Simulation summary

Crystal & Space group & Theory & Result & experiment \\
\hline
Ba3GeCl2 & C2/c & HSE06 hybrid DFT & calculated direct band gap 0.27 eV; calculated E$_g$^SOC 0.17 eV; calculated direct band gap with SOC 0.26 eV & - \\
rhombohedral AuCa$_2$P & R$\bar{3}$m & HSE06 hybrid DFT & calculated direct band gap 0.93 eV; calculated E$_g$^SOC 0.41 eV; calculated direct band gap with SOC 0.84 eV & - \\
CaV2O4 & P1 & HSE06 hybrid DFT & calculated direct band gap 2.18 eV & CaV2O4 (Pnma): optical gap = 0.07 eV (onset of optical conductivity, optical conductivity from reflectivity) \\
monoclinic OsRuTe$_4$ & P2/m & HSE06 hybrid DFT & calculated direct band gap 1.56 eV; calculated E$_g$^SOC 0.99 eV; calculated direct band gap with SOC 1.59 eV & - \\
trigonal Ag$_2$NaCsPo$_2$ & P$\bar{3}$m1 & HSE06 hybrid DFT & calculated direct band gap 0.63 eV; calculated E$_g$^SOC 0.00 eV & - \\
monoclinic LaTl$_5$S$_4$ & C2/m & HSE06 hybrid DFT & calculated direct band gap 1.87 eV; calculated E$_g$^SOC 0.83 eV; calculated direct band gap with SOC 1.67 eV & - \\
InPSeS3 & P1 & HSE06 hybrid DFT & calculated direct band gap 3.26 eV; calculated E$_g$^SOC 3.09 eV & - \\
monoclinic V$_5$O$_{12}$ & P2$_1$/c & HSE06 hybrid DFT & calculated direct band gap 1.99 eV & - \\